First-principles data

DD-r2SCAN gives a P-for-N substitution next to interstitial F in hexagonal gallium mononitride (net spin 0 μB at charge +3 and 1 μB at charge +2, in a metastable form at charge +2) (remark: it has rearranged away from the named sites; one charge is never the lowest (negative U); such barriers missed their lab check, and real ones can be far lower) a classical barrier for hole capture at charge state +2 (configuration-coordinate diagram) of 0.57 eV.
HSE06 hybrid DFT predicts that N on O's site next to Zn on Al's site in alpha-Al2O3 in R-3c (charge +1, spin 1/2, about C1 symmetry, nucleus: Al with 5 O at 1.86 to 1.96 Å and 1 N at 2.03 Å, 2.03 Å from the atom with the most spin) (remark: this charge is never the stable one; the isotropic part lacks core polarization) has an isotropic component of the aluminum-27 hyperfine interaction of -20.1 MHz and a b(²⁷Al) = (A∥ − A_iso)/2 of 0.77 MHz.